Simulation summary

Q: What does r²SCAN give for CdHf<sub>3</sub>B<sub>4</sub> [P-6m2, No. 187]?
A: The magnetic moment is 0.00 μB per atom.